{"formula": "ordered Ge0.5Si0.5O2", "sg": "P2", "case": "-1.5% uniaxial deformation along [001], cell otherwise fixed", "xc": "DFT-PBEsol", "ε_s": 5.6}
{"formula": "rock-salt LiBr", "xc": "DFT-PBE", "ε_s": 17.2, "lab value": "static permittivity = 13.25"}
{"formula": "Bi2LuO4Cl", "sg": "P4/mmm", "case": "biaxially strained by -1.5% in the (001) plane, cell otherwise fixed", "xc": "DFT-PBE", "ε_s": 22.6}
{"formula": "ordered Ga0.5Al0.5As", "sg": "P-4m2", "xc": "DFT-PBEsol", "remark": "doubtful", "ε_s": 13.8}
{"formula": "aluminum chloride AlCl3", "sg": "C2/m", "case": "+1% axial strain in the [010] direction", "xc": "PBE+D3(BJ)", "ε_s": 5.7}
{"formula": "LiNbO3-type MgSiO3", "xc": "DFT-PBE", "ε_s": 14.0, "lab value": "MgSiO3 (enstatite, Pbca): static permittivity = 8 (typical rounded value, at MHz to GHz)"}
{"formula": "wurtzite MgS", "sg": "P6_3mc", "xc": "DFT-PBE", "ε_s": 6.8, "lab value": "MgS (rock salt, Fm-3m): static permittivity = 11"}
{"formula": "Li6O2ClBr", "sg": "P4/mmm", "xc": "DFT (LDA)", "ε_s": 13.5}